Compound & Space group & Method & Result \\
\hline
orthorhombic TiCuZnSn & Pmmm & r2SCAN & principal component of the electric field gradient at the titanium site -1.09 ×10²¹ V/m²; electric field gradient asymmetry η at the titanium nucleus 0.41; Ti quadrupolar coupling constant C_Q (absolute value) 6.51 MHz; max. NQR freq. (Ti) 1.37 MHz; principal component of the electric field gradient at the copper site 2.70 ×10²¹ V/m²; electric field gradient asymmetry η at the copper nucleus 0.46 \\
monoclinic La4SiPS2 & P2/m & r2SCAN+rVV10 & principal component of the electric field gradient at the silicon site 0.23 ×10²¹ V/m²; electric field gradient asymmetry η at the silicon nucleus 0.85; principal component of the electric field gradient at the phosphorus site 0.70 ×10²¹ V/m²; electric field gradient asymmetry η at the phosphorus nucleus 0.44 \\